Calculated properties

formula, space group, theory, remark, "energy of mixing ΔE_mix (reference states: Mo2O3 and W2O3, both in space group R-3c) [meV per atom]"
MoW3O6, No. 146, HSE06, doubtful: it includes the strain energy of another functional's geometry, -8.474